Computed values

Sn at a substitutional site complexed with an interstitial C atom in silicon (Si) (charge -1, spin 1/2, about Cs symmetry, nucleus: Si with 1 C at 1.76 Å and 2 Si at 2.29 Å, with the most spin) was studied in HSE06 hybrid DFT (remark: probably depends on the cell's size; the isotropic part lacks core polarization), where its ²⁹Si isotropic hf coupling (Axx + Ayy + Azz)/3 equals -146 MHz and its silicon-29 dipolar hyperfine coupling constant (A∥ − A_iso)/2 equals -35.9 MHz.